{"compound": "anatase TiO2", "space_group": "I41/amd, #141", "system": "manganese substituting for titanium, overall spin moment 3 μB when the defect charge is 0, 4 μB when it is -1", "method": "DFT (r2SCAN)", "remark": "the host also self-traps holes; such barriers missed their lab check, and real ones can be far lower", "classical hole-capture energy barrier from the crossing of the configuration-coordinate curves, initial charge -1 [eV]": 0.46}
{"compound": "gallium nitride (GaN)", "system": "defect pair of cadmium substituting for gallium and silicon substituting for gallium, charge +1, spin 1/2, about C1 symmetry, nucleus: Ga with 4 N at 1.93 to 1.95 Å, 1.95 Å from the atom with the most spin, the higher in isotropic coupling's size of 2 such", "method": "DD-PBE0 on HSE06 geometries", "remark": "the isotropic part lacks core polarization", "⁶⁹Ga isotropic hyperfine coupling [MHz]": -79.0, "Ga-69 dipolar hyperfine constant A_dip (A∥ = A_iso + 2A_dip) [MHz]": 1.51}
{"compound": "β-Si3N4(0001) with 6.0 NH2 and 6.0 NH per nm²", "system": "etch step (*N)2(*NH)Zr(NH2) + HF(g) + H2O(g) → (*N)2(*NH)ZrF + H2O(g) + NH3(g) (HF replacing NH2, with H2O as the proton's relay; Zr in place of the reacting Si atom; the site also has a dative bond to *NH), 1.50 nm² cell", "method": "HSE06-D3(BJ)//r²SCAN+rVV10 with a ωB97M-V cluster correction", "remark": "r2SCAN+rVV10 missed its lab check on barriers; a barrierless path may exist; a higher saddle may lie on the way; the saddle covers only a later part of the step; the saddle may be that of another motion", "energy barrier measured from an intermediate state [eV]": 0.34, "E_TS (relative to separated reactants) [eV]": -2.13, "overall barrier height (greatest energy of any state above any preceding one, desorption steps included) [eV]": 1.10}
{"compound": "HfO2", "space_group": "Pca21", "system": "Mg on Hf's site next to N on O's site, charge +2, spin 1/2, on the O site with 3 Hf at a mean 2.10 Å, about C1 symmetry, nucleus: O with 4 Hf at 2.12 to 2.28 Å, 2.55 Å from the atom with the most spin", "method": "hybrid DFT (HSE06)", "remark": "the electron may be partly the host's own", "¹⁷O A_iso [MHz]": -4.36, "anisotropic part b of the ¹⁷O hyperfine interaction (A∥ = a_iso + 2b) [MHz]": -2.74, "electric quadrupole interaction constant eQV_zz/h of O-17 [MHz]": -1.45, "η_Q": 0.26, "spin-up minus spin-down electron count in the atom's Voronoi cell [electrons]": 0.015, "local s-channel spin population (PAW-sphere projection) [electrons]": 0.001}
{"compound": "HfF4(100)", "system": "ligand transfer F* + SiCl4 → Cl* + SiFCl3, which hands Cl to a top Hf atom (originally bonded to 6 F; already with 1 Cl in place of as many F), 1.52 nm² cell", "method": "RPBE//r²SCAN+rVV10", "remark": "not checked against measurements", "ΔE_ads before reaction (negative if bound) [eV]": 0.66, "energy change of reaction, separated reactants to products after desorption [eV]": 0.48, "energy of the adsorbed product state with respect to the separated reactants [eV]": 0.93, "energy of the desorbed gaseous product relative to its adsorbed state [eV]": -0.45}
{"compound": "SiF3–OSiF3 + H2O (aqueous Si–O cleavage assisted by H3PO4, SiO2 cluster model)", "system": "extra explicit waters: 3, etchant: 1 M, mechanism: associative", "method": "ωB97M-V/SMD//B3LYP-D4", "remark": "this method missed its lab check", "electronic energy of the pre-reaction complex with respect to the separated reactants [kJ mol⁻¹]": -33.7, "electronic energy of the Si–O bond-forming first transition state with respect to the separated reactants [kJ mol⁻¹]": -30.3, "electronic energy of adduct IM1 with respect to the separated reactants [kJ mol⁻¹]": -60.4, "electronic energy change from the isolated reactants to transition state 2 (2 transfers of hydrogen) [kJ mol⁻¹]": -50.7, "electronic energy ΔE of intermediate 2 (adduct) referenced to the free reactants [kJ mol⁻¹]": -67.5, "electronic energy change from the separated reactants to the third transition state, in which the Si–O bond is cleaved and H is transferred [kJ mol⁻¹]": -31.8}
{"compound": "amorphous In-Ga mixed oxide with a molar In-to-Ga ratio of 1:2", "system": "In atom (bonded to 6 O at 2.09 to 2.35 Å), quenched structure 3, no defects", "method": "LAK on r²SCAN geometries", "remark": "such values missed their lab check, which had only other elements; a learned potential made the glass", "¹¹⁵In C_Q [MHz]": -165}
{"compound": "protolytic elimination of CH4 from Ti(CH3)Cl3 + HCOOH to form Ti(HCOO)Cl3 in the gas phase", "method": "transition-state theory with Eckart tunneling on PW6B95-D3(BJ)//ωB97X-D3(BJ)", "remark": "the same calculation in ωB97M-V missed its lab check on rates", "base-10 logarithm of the limiting high-pressure rate constant k_∞ in cm³ molecule⁻¹ s⁻¹ at 100 °C": -19.1, "base-10 logarithm of the limiting high-pressure rate constant k_∞ in cm³ molecule⁻¹ s⁻¹ at 200 °C": -18.4, "base-10 logarithm of the limiting high-pressure rate constant k_∞ in cm³ molecule⁻¹ s⁻¹ at 300 °C": -17.8, "base-10 logarithm of the limiting high-pressure rate constant k_∞ in cm³ molecule⁻¹ s⁻¹ at 400 °C": -17.4}
{"compound": "molybdenum carbide (Mo2C)", "space_group": "Pbcn, #60", "system": "ζ-Fe2N structure, a < c < b, shear along [100] on (010), remaining stresses relaxed to zero", "method": "DFT (r2SCAN)", "d(Mo–C) of the most stretched bond at shear strain γ = 0% [Å]": 2.104, "d(Mo–C) of the most stretched bond at shear strain γ = 1.4% [Å]": 2.114, "d(Mo–C) of the most stretched bond at shear strain γ = 3.5% [Å]": 2.131, "d(Mo–C) of the most stretched bond at shear strain γ = 7% [Å]": 2.163, "d(Mo–C) of the most stretched bond at shear strain γ = 10.5% [Å]": 2.198, "d(Mo–C) of the most stretched bond at shear strain γ = 14% [Å]": 2.236}
{"compound": "hydroxylated monoclinic ZrO2 (-111) facet with 4.5 μ-OH groups per nm²", "system": "surface Zr atom (bonded to 6 O; 1.4 Å below the adsorbate-free surface's top heavy atom) beside intact adsorbed acetone, at a coverage of 0.75/nm²", "method": "r²SCAN on r²SCAN+rVV10 geometries", "remark": "a bond of the surface opens", "Zr Bader charge (ground state) [e]": 2.65, "Bader atomic charge q(Zr) in the core-hole final state, hole charge counted [e]": 2.68}
{"compound": "Si(111)-2×2 adatom surface, otherwise clean", "system": "reaction F* + H* → HF(g) (recombinative desorption) at an adatom and the nearest rest atom (Si-F and Ge-H), 1.54 nm² slab cell", "method": "HSE06-D3(BJ)//r²SCAN+rVV10", "remark": "r2SCAN+rVV10 missed its lab check on barriers", "barrier height [eV]": 2.60, "E_b,rev referenced to the adsorbed products [eV]": 0.47}
{"compound": "bulk diffusion of Te in fcc Ag", "method": "RPBE", "remark": "the same calculation in r2SCAN missed its lab check", "Arrhenius activation energy for diffusion, including any point-defect formation term [eV]": 0.99}